At the HSE06 + spin-orbit coupling level, the junction between MgS and ZnS0.6875Se0.0625Te0.25 grown on MgS(001) shows a CBM of the second layer relative to the first layer of -0.414 eV, a VBM of the first layer relative to the second layer of -1.877 eV, a computed energy gap of the first layer of 4.539 eV and a computed energy gap of the second layer of 2.248 eV.